Calculated properties

## short-circuited Rh/o-Hf0.5Zr0.5O2/Rh heterostructure (polar Pca2_1 phase, all layers (111)-oriented), 6 cation planes thick, ordered alloy, fcc Rh strained to fit the film, abrupt single-domain model, polarization counted from cubic fluorite, with 1 O added for each outermost cation at its top interface
PBEsol with a finer k-mesh on r²SCAN+rVV10 geometries results
remark: not checked against measurements
net energy change on reversing the polarization from down to up: -0.50 J m-2

## (001)-oriented polar orthorhombic ZrO2 (space group Pca2_1) between short-circuited titanium-terminated TiN(111) electrodes, 8 cation planes thick, rock-salt TiN strained to fit the film, abrupt single-domain model, polarization counted from cubic fluorite, with 1/2 O removed and 1/2 N added for each outermost cation at its top interface
PBEsol on r²SCAN+rVV10 geometries results
remark: not checked against measurements
net energy change on reversing the polarization from down to up: -0.19 J m-2

## MFM capacitor of tetragonal (P4mm) KNbO3 (001) with its Ru-terminated RuAl(001) top and bottom electrodes shorted, 16-cation-plane film, NbO2-terminated at the bottom and KO-terminated at the top, RuAl (CsCl type) strained to the film in-plane lattice, sharp interfaces, single domain
RPBE on r²SCAN+rVV10 geometries results
remark: not checked against measurements; the electrode is strained by up to 5.8%
net energy change on reversing the polarization from down to up: 0.16 J m-2

## short-circuited Ir/o-Hf0.5Zr0.5O2/Ir heterostructure (polar Pca2_1 phase, all layers (111)-oriented), 6 cation planes thick, ordered alloy, fcc Ir strained to fit the film, abrupt single-domain model, polarization counted from cubic fluorite, with 1 O added for each outermost cation at its top interface
PBEsol with a finer k-mesh on r²SCAN+rVV10 geometries results
remark: not checked against measurements
net energy change on reversing the polarization from down to up: -1.05 J m-2